Compound & Case & Method & Energy of mixing from As2Sb2SeTe5 and As2Sb2SeS5 as such sheets [meV/atom] \\
\hline
As2 S4 Sb2 Se1 Te1 & sheet & DFT-PBEsol & 33.06 \\